With transition-state theory on rev-vdW-DF2//r2SCAN+rVV10, we obtain for PH3 adsorbed on Si(100)-(2×1), with one H on each dimer atom (1.18 nm² cell, gas at 10 Pa) (remark: not checked against measurements) a log10 of the equilibrium fractional coverage by the intact molecule, ignoring reactions (250 °C) of -8.8.
Calculations on an O atom (neighbours In at 2.15 Å (which has 5 O), In at 2.23 Å (5 O), In at 2.27 Å (6 O), In at 2.27 Å (6 O)) in amorphous InGaZnO_x (In/Ga/Zn molar ratio 2/1/1) (undefected host, quenched structure no. 7) with r2SCAN ΔSCF (remark: not checked against measurements; a learned potential made the glass) yield a core-level O 1s binding-energy shift (relative to its element's mean in the defect-free film) of -0.25 eV.
Calculations on an O atom (bonded to 2 In and 1 Ga; 3.06 Å from the defect) at interstitial H (charge +1; as a hydroxyl; nearest metals In at 2.6 Å, In at 2.6 Å, In at 2.9 Å, Ga at 3.1 Å and In at 3.1 Å) in reduced-density amorphous InGaZnO4 (ρ = 5.24 g cm⁻³) with r2SCAN meta-GGA (remark: not checked against measurements; a learned potential made the glass; without the cell's charged background, about 0.2 eV higher per unit of positive charge; with the core hole its sign may differ) yield an initial-state O 1s binding-energy shift (relative to its element's mean in the defect-free film) of 0.23 eV and an initial-state O 1s binding-energy shift (relative to the same atom without the defect) of 0.16 eV.
Calculations on the gas-phase reaction Al(C2H5)2Br → Al(C2H5)2 + Br with r2SCAN-D4//PBE0-D3(BJ) (remark: not checked against measurements) yield a reaction enthalpy at 298 K of 438.0 kJ/mol.
With transition-state theory on optB88-vdW//r2SCAN+rVV10, we obtain for the reaction ZnEt2 → ZnEt* + Et* (ZnEt2 = diethylzinc) on amorphous Al2O3 with 7.2 OH per 100 Å² of surface (1.11 nm² slab cell, gas phase at 10 Pa) (remark: r2SCAN+rVV10 missed its lab check on sticking probabilities; a higher saddle may lie on the way; a lower path may exist; one patch of a glass that a learned potential made; other bonds change too; the product can fall back, so it assumes a further step that takes 1 s; the product is barely a minimum; the slab has a lower form; with estimated vibrations) a log10 of the net rate per site in s⁻¹, ignoring competing reactions (150 °C) of -16.7, a log10 of the net rate per site in s⁻¹, ignoring competing reactions (250 °C) of -16.3, a log10 of the net rate per site in s⁻¹, ignoring competing reactions (350 °C) of -15.9 and a log10 of the net rate per site in s⁻¹, ignoring competing reactions (450 °C) of -15.7.
With ωB97M-V//PBE0-D3(BJ), we obtain for the gas-phase reaction Cu(hfac)(vtms) + H2O → Cu(OH)(vtms) + Hhfac (hfac: hexafluoroacetylacetonato, vtms: vinyltrimethylsilane) (remark: not checked against measurements) a reaction enthalpy at 298 K of 129.0 kJ/mol, a Gibbs energy of reaction at 298 K and 1 bar of 114 kJ/mol, a Gibbs energy of reaction at 500 K and 1 bar of 103 kJ/mol and a Gibbs energy of reaction at 700 K and 1 bar of 91 kJ/mol.
With ωB97M(2)//PBE0-D3(BJ), we obtain for the gas-phase reaction GaMe3(C2H4) → GaMe3 + C2H4 (remark: this method missed its lab check; a ligand is only loosely held) a bond dissociation enthalpy at 298 K of 22.5 kJ/mol.
With r2SCAN meta-GGA, we obtain for a Ru vacancy defect in ruthenium monoaluminide (space group Pm-3m, no. 221) (remark: not checked against measurements; uses lower magnetic states in which it wasn't relaxed) a migration volume of 3.4 Å³, a Vineyard attempt frequency of 1.1 THz and a magnitude of the saddle's imaginary frequency of 3.0 THz.
With rev-vdW-DF2, we obtain for the AlH(CH3)2/NiAl(110) adsorption system (Al/Ni-terminated, 8.5 CO/nm² preadsorbed) (surface cell area 0.94 nm²) (remark: this method missed its lab check on clean surfaces) an adsorption energy (negative if bound) of -0.89 eV.
With r2SCAN meta-GGA, we obtain for the Al adatom on the Al-terminated D0_22 Al3V(101) surface (most stable bulk-truncated termination) (remark: not checked against measurements; uses lower magnetic states in which it wasn't relaxed; this ideal face wouldn't be stable in equilibrium) a Vineyard attempt frequency (along [010]) of 20 THz and a magnitude of the saddle's imaginary frequency (along [010]) of 2.4 THz.
With rev-vdW-DF2//r2SCAN+rVV10, we obtain for the reaction Hf(NMe2)4 → Hf(NMe2)3* + NMe2* (Hf(NMe2)4 = tetrakis(dimethylamido)hafnium) at a full inhibitor layer of p-toluidine (bound by toluidine → C7H8N* + ½ H2; 2.0 per nm²) on bare W(110) surface (1.48 nm² supercell) (remark: not checked against measurements; other bonds change too; the inhibitors move aside, over an unknown barrier) a reaction energy (from the separated reactants to the adsorbed products) of -0.26 eV.
With one-shot HSE06 on r2SCAN+rVV10 orbitals and geometries, we obtain for a free-standing (001) film of 6 cation layers cut from polar orthorhombic (Pca21) HfO2 (polar axis c, with 1 × (O replaced by N on the positive face and H⁺ added on the negative face) per 26 Å² cell) (remark: not checked against measurements) a surface energy (mean of both faces, relative to the crystal and free NH3 and H2O at 0 K) of 2.33 J/m2, an energy relative to the bulk monoclinic (P21/c) phase and free NH3 and H2O at 0 K of 707.7 meV per cation and an energy of the crystal that it was cut from relative to the bulk monoclinic (P21/c) phase of 71.9 meV per cation.
With DFT (PBEsol), we obtain for GaN (wurtzite, P6_3mc) (film orientation (0001), +1% biaxial strain, lowest unconstrained path located for switching 48 formula units) (remark: not checked against measurements) a switching barrier of 113.9 meV per formula unit.
Calculations on vacancy-assisted Co migration in AlTi2C (space group P6_3/mmc, no. 194) (replacing aluminum, with an aluminum-site vacancy as its partner) with r2SCAN meta-GGA (remark: this method missed its lab check; a lower path may be missing) yield an activation energy of diffusion at a fixed vacancy concentration of 0.73 eV.
With harmonic transition-state theory on RPBE//rev-vdW-DF2, we obtain for *MoBr2 + *H → *MoBr + *HBr on Mo(110) (remark: probably too high; only an estimate, as no saddle converged) a log10 of the forward rate constant in s⁻¹ (200 °C, per site at unit coverages) of -12.4, a log10 of the forward rate constant in s⁻¹ (300 °C, per site at unit coverages) of -7.7 and a log10 of the forward rate constant in s⁻¹ (400 °C, per site at unit coverages) of -4.4.
Calculations on the gas-phase reaction Re(CO)4 → Re(CO)3 + CO with CCSD(T)//PBE0-D3(BJ) (remark: not checked against measurements; the program warned about an electronic state) yield a bond dissociation enthalpy at 298 K of 183.2 kJ/mol.
With r2SCAN+rVV10, we obtain for a shorted parallel-plate capacitor made of (0001)-oriented WZ AlN and (111)-oriented, titanium-terminated TiN electrodes (single-domain film of 8 cation layers, sharp interfaces, rocksalt TiN electrodes strained to the film lattice) (remark: not checked against measurements; sensitive to spin) an electric displacement field in the film's middle of 137.0 μC/cm².
With r2SCAN+rVV10, we obtain for GeH4 adsorbed on dried a-SiO2 substrate with strained Si exposed at the surface and free OH at 1.4 groups/nm² (1.45 nm² supercell) (remark: one patch of a glass that a learned potential made; the slab has a lower form) a change in the cell's dipole moment on adsorption (positive if its positive end points outward) of 0.00 e Å, a zero-point correction to the adsorption energy of 0.03 eV and a harmonic entropy of adsorption (250 °C, 1 bar) of -112 J/(mol K).
Calculations on the gas-phase ion-pair formation e⁻ + InMe2(OSiH3) → InMe2⁺ + SiH3O⁻ + e⁻ with r2SCAN-D4//ωB97X-D3(BJ) (remark: not checked against measurements) yield a thermochemical threshold energy at 0 K of 6.90 eV.
With harmonic transition-state theory on r2SCAN+rVV10//rev-vdW-DF2, we obtain for the reaction Hacac* → acac* + H* on Si-terminated MnP-type RhSi(011) (axes b < a < c) (Hacac: acetylacetone (enol), acac: acetylacetonate) (remark: the same calculation in rev-vdW-DF2 missed its lab check on barriers; the barrier may be too low, as DFT didn't follow the whole path) a log10 of the forward rate constant in s⁻¹ (200 °C) of 9.6, a log10 of the forward rate constant in s⁻¹ (300 °C) of 10.1, a log10 of the forward rate constant in s⁻¹ (400 °C) of 10.4, a log10 of the backward rate constant in s⁻¹ (300 °C, per site at unit coverages) of 5.2 and a log10 of the reaction probability per collision from the gas (300 °C) of 0.0.
Calculations on the gas-phase reaction Si(CH3)3(NHSi(CH3)3) + HOSiH2OSiH2OH → Si(CH3)3(OSiH2OSiH2OH) + Si(CH3)3(NH2) (second reactant: a molecular model of a pair of neighbouring silanols; surface modeled: silica) with transition-state theory with Eckart tunneling on PBE0-D3(BJ)//ωB97X-D3(BJ) (remark: not checked against measurements; a proton relay through the neighboring OH wasn't searched, and can be far lower) yield a log10 of the rate constant in cm³ molecule⁻¹ s⁻¹ (100 °C, high-pressure limit) of -24.9, a log10 of the rate constant in cm³ molecule⁻¹ s⁻¹ (200 °C, high-pressure limit) of -23.5, a log10 of the rate constant in cm³ molecule⁻¹ s⁻¹ (300 °C, high-pressure limit) of -22.6 and a log10 of the rate constant in cm³ molecule⁻¹ s⁻¹ (400 °C, high-pressure limit) of -21.9.
With ωB97X-D3(BJ), we obtain for gaseous AlCl(OH)⁻ (singlet, anion of: chloro(hydroxo)aluminium) a zero-point energy of 0.387 eV.
Calculations on substitutional La on the Hf site with a paired O vacancy at the 180° domain boundary on the (100) plane in polar Pca2₁ HfO2 (same tetragonal distortion in both domains, no polar-layer offset, q = +1, complex at nonpolar parent coordinates (0, 0, 0) and (0.25, -0.25, -0.25), 3-coordinate O site, 51 Å² of DW per complex, DW motion without O leaving its cation tetrahedron) with r2SCAN on r2SCAN+rVV10 geometries (remark: not checked against measurements; depends on the cell's width) yield a barrier for the same area of wall without the defect of 0.321 eV.
Calculations on Ga-doped m-ZrO2 (P21/c), 6.25 cat% Ga, with 1.56% compensating O vacancies (cell and ions relaxed to zero stress, single Zr30Ga2O63 SQS cell) with r2SCAN+rVV10 yield a monoclinic angle of 99.2 degrees and a volume per cation site of 34.95 Å³.
Calculations on an O atom (bonded to 3 In and 1 Ga; 2.59 Å from the defect) at an O vacancy holding one H (charge -1; as H on metal; the missing O was bonded to 1 In, 2 Ga and 1 Zn; nearest metals Ga at 1.8 Å, In at 2.0 Å, In at 2.2 Å, Zn at 2.5 Å and In at 3.2 Å) in amorphous InGaZnO_x (In/Ga/Zn molar ratio 1/2/1) with r2SCAN meta-GGA (remark: not checked against measurements; a learned potential made the glass; the structure isn't a minimum in HSE06; metals trap two of the electrons, and in HSE06 such forms are almost never as stable as charge +1; without the cell's charged background, about 0.2 eV higher per unit of positive charge; with the core hole its sign may differ) yield an initial-state O 1s binding-energy shift (relative to its element's mean in the defect-free film) of 0.77 eV and an initial-state O 1s binding-energy shift (relative to the same atom without the defect) of 0.01 eV.
With harmonic transition-state theory on RPBE//rev-vdW-DF2, we obtain for the decomposition of surface-bound N2H4 to surface-bound NH2NH and hydrogen adatom on Rh(111) a log10 of the forward rate constant in s⁻¹ (200 °C) of 5.5, a log10 of the forward rate constant in s⁻¹ (300 °C) of 6.7, a log10 of the forward rate constant in s⁻¹ (400 °C) of 7.6, a log10 of the backward rate constant in s⁻¹ (300 °C, per site at unit coverages) of 3.8 and a log10 of the reaction probability per collision from the gas (300 °C) of -5.6.
With LC-ωPBE-D3(BJ)/SMD//B3LYP-D4, we obtain for the cleavage of the Si–Ge bond by aqueous HF2⁻ in the SiH(GeH3)F-GeH3 cluster model of SiGe (microsolvated by 3 extra waters, 1 mol/L etchant, associative route) (remark: this method missed its lab check) a Gibbs energy of the product complex relative to the separated reactants (25 °C) of -82.5 kJ/mol.
Calculations on Y on Si's site in beta-Si3N4 (space group P63/m) (charge -2, spin 1/2, about Cs symmetry, nucleus: Si with 4 N at 1.72 to 1.73 Å, 7.39 Å from the atom with the most spin) with DD-PBE0 on HSE06 geometries (remark: this charge is never the stable one) yield a net spin on the atom (in its Voronoi cell) of 0.003 electrons.
With ωB97M-V/SMD//B3LYP-D4 with 12 explicit outer waters plus a DLPNO-CCSD(T) correction found without them, we obtain for the reaction [ZnF(H2O)5]⁺ ⇌ [ZnF(OH)(H2O)3] + H2O + H⁺ in aqueous solution (remark: the same calculation in ωB97M-V/SMD missed its lab check; the method's mean absolute error on like measurements is 1.9 log units) a pKa at 25 °C of 8.4.
Calculations on gaseous VO(NH2)⁻ (quartet, anion of: amidooxovanadium) with ωB97X-D3(BJ) yield a V-O distance of 1.633 Å, a V-N distance of 1.978 Å and a N-V-O angle of 135 degrees.
Calculations on a Si dangling bond (backed by two O and one Si) near the interface of SiO2 on Si0.75Ge0.25(110) strained to Si (1.4 Å into the amorphous SiO2 from interface 1, total charge 0, reaction: Si• + NH3 → Si-NH2 + H) with r2SCAN+rVV10 (remark: one path at one site in one model; the released atom ends up bonded, not free; an end point may not be fully relaxed; more than one step, with one saddle converged; not checked against measurements) yield an energy of the transition state relative to the neutral dangling bond alone and NH3 in the gas of 0.16 eV.
Calculations on Au interstitial in a-W4N (inserted into the largest voids, then relaxed, average over sites) with r2SCAN meta-GGA (remark: this method missed its lab check; a learned potential made the glass; some hops end in hardly any well; single hops understate the barrier to diffusion) yield a barrier of the easiest single hop of 2.10 eV and a solution energy at the easiest hop's saddle (against bulk Au) of 3.40 eV.